Calculated properties

At the HISS level, an O vacancy with added H near the interface of amorphous Al2O3 on bixbyite In2O3(001) (4.7 Å into the bixbyite In2O3 from interface 1) (remark: one site in one model; a metastable level in HSE06; the passivant doesn't stay bonded at the defect; its depth differs with its charge; the same calculation in HSE06 missed its lab check) shows an E_V-referenced ε(+3/+2) of bixbyite In2O3 of 3.51 eV.